formula  symmetry  case  method  Seebeck coefficient with 10¹⁹ electrons per cm³ at 300 K from the bands alone [μV/K]  conductivity mass with 10¹⁹ electrons per cm³ at 300 K [mₑ]  complexity factor with 10¹⁹ electrons per cm³ at 300 K  peak power factor with electrons at 300 K for 10 fs [μW/(cm K²)]  peak power factor with electrons at 300 K for 10 fs along the best axis [μW/(cm K²)]  ratio of the best axis's peak power factor with electrons at 300 K to the worst axis's at that doping
tetragonal KCuCl4  I4/mcm  temperature: 300, bands: hse06, doping: 19  Boltzmann transport at a constant relaxation time (r2SCAN's bands fitted to HSE06's, with spin-orbit coupling)  -429  1.49  2.6  12.2  21.3  2.8
Cs4CdGa12Sb6P4  I-43m  temperature: 300, bands: hse06, doping: 19  Boltzmann transport at a constant relaxation time (r2SCAN's bands fitted to HSE06's, with spin-orbit coupling)  -272  0.23  6.7  12.8  12.8  1.0